## the aqueous half-reaction [VO(OH)3] + H2O + e⁻ ⇌ [VO(OH)3(H2O)]⁻
PBE0-D3(BJ)/SMD//B3LYP-D4 with no outer waters and a literature proton hydration energy results
remark: the same calculation in ωB97M-V/SMD missed its lab check; the method's mean absolute error on like measurements is 0.38 V
standard redox potential (vs. SHE): -0.14 V

## gas-phase reaction [Be(NEtMe)2]2 → 2 Be(NEtMe)2
PBE0-D3(BJ) results
remark: not checked against measurements
Δ_dissH(298 K): 224.9 kJ/mol
reaction entropy at 298 K and 1 bar: 231 J/(mol K)

## gaseous SiF3Br, name: bromotrifluorosilane
ωB97M-V//ωB97X-D3(BJ) results
weight of Br-centered 4p orbitals in the vertical-ionization hole orbital: 93 %
√⟨r²⟩ of the orbital emptied upon vertical ionization: 1.3 Å

## atomic Sc adsorbed on Al/Sc-terminated Al3Sc(111)
rev-vdW-DF2 results
remark: this method missed its lab check
E_f vs. bulk Sc: 0.43 eV

## formation of cyclo[CH(SiCl)CHCHCHCH]* and Cl* from cyclo[CH(SiCl2)CHCHCHCH]* on the CoSi(100) facet with Co/Si termination
rev-vdW-DF2 results
remark: not checked against measurements
ΔE of reaction with adsorbates at infinite separation: -0.05 eV

## gas-phase dissociative electron attachment e⁻ + 1,4-C6H4F2 → C6H3F2⁻ (SMILES Fc1[c]cc(F)cc1) + H, parent molecule: 1,4-difluorobenzene
CCSD(T)//ωB97X-D3(BJ) results
remark: not checked against measurements
reaction threshold energy from thermochemistry at 0 K: 2.90 eV

## H interstitial in amorphous In-Zn-O (In:Zn = 5:1), averaged over sites
HISS results
remark: a learned potential made the glass; not checked against measurements
position of the (+1/-1) defect level below the bottom of the conduction band (hydride centres only in the -1 state): -1.04 eV

## amorphous oxide with a metal composition of In:Ga:Zn = 1:2:1, O atom (bonded to 1 In, 2 Ga and 1 Zn; 3.82 Å from the defect) at an O vacancy holding one H (charge +1; as H on metal; the missing O was bonded to 1 In, 1 Ga and 1 Zn; nearest metals Ga at 1.7 Å, Zn at 1.9 Å, In at 2.9 Å, Zn at 3.5 Å and Ga at 3.5 Å)
r2SCAN meta-GGA results
remark: such values missed their lab check; a learned potential made the glass; includes a lasting rearrangement of the glass
C_Q (e²qQ/h) of ¹⁷O: 4.45 MHz
η (EFG): 0.51